1. thermally activated (plasma-free) ALD of MoSi2 on tetragonal MoSi2(112) with Si termination, half-cycles in the order MoF5, SiH3N(CH3)2, doses: 10 Pa for 2 s then 100 Pa for 10 s, with 5 s purges: a mean-field microkinetic model on optB88-vdW//rev-vdW-DF2 (worse than guessing on published processes) (remark: this model missed its lab check; growth from the precursor alone may be false; saturation is unsure, as dense layers rebuild the surface; unlimited, CVD-like growth from an endless supply of gas, off the film's composition; the outcome rests on a by-product's vapour pressure, which is very unsure) net growth per cycle (GPC) of Mo at 200 °C 640 atoms/nm², net growth per cycle (GPC) of Si at 200 °C 16 atoms/nm²
2. ABC-type thermal ALD of Mo on Mo(110) (A = MoO2Cl2, B = O2, C = H2), doses: 10 Pa for 2 s then 100 Pa for 10 s then 100 Pa for 10 s, with 5 s purges: a mean-field microkinetic model on r2SCAN+rVV10//rev-vdW-DF2 (worse than guessing on published processes) (remark: this model missed its lab check; saturation is unsure, as dense layers rebuild the surface; no growth of Mo, with solid MoO2 favoured; that may be false, as this functional puts deposition too far uphill) net growth per cycle (GPC) of Mo at 100 °C 0.00 atoms/nm², net growth per cycle (GPC) of Mo at 200 °C 0.00 atoms/nm², net growth per cycle (GPC) of Mo at 300 °C 0.00 atoms/nm², net growth per cycle (GPC) of Mo at 400 °C 0.00 atoms/nm²
3. thermal ALD of Mo3Si on Si-terminated Mo3Si(110) from MoH2Cp2, then SiH2Cl2, doses: 10 Pa for 2 s then 100 Pa for 10 s, with 5 s purges: a mean-field microkinetic model on rev-vdW-DF2 (worse than guessing on published processes) (remark: this model missed its lab check; growth from the precursor alone may be false; the model has no sink for the precursor's carbon, so any that stays limits growth; some by-products' volatility is assumed; no growth of Mo3Si, with solid C favoured; that may be false, as this functional puts deposition too far uphill) net growth per cycle (GPC) of Mo at 200 °C 0.00 atoms/nm², net growth per cycle (GPC) of Si at 200 °C 0.00 atoms/nm², net growth per cycle (GPC) of Mo at 300 °C 0.00 atoms/nm², net growth per cycle (GPC) of Si at 300 °C 0.00 atoms/nm²